First-principles data

[PBEsol on r²SCAN+rVV10 geometries] a free-standing (001) film of 6 cation layers cut from tetragonal (P42/nmc) HfO2, indexed on a 3.6 × 3.6 × 5.2 Å cell, with 1 HF taken up on each face per 25 Å² cell (remark: not checked against measurements; the film left that phase as it relaxed, and what it became depends on the search; sensitive to the arrangement of H): absolute vacuum-level difference between the two surfaces = 0.19 eV